Computed values

With rev-vdW-DF2, we obtain for a sheet of C in R-3m (2 layers) a cleavage energy of 0.39 J/m². With PBE+D3(BJ), we obtain for a freestanding sheet of gray As (1-layer-thick film) a cleavage energy of 0.62 J/m².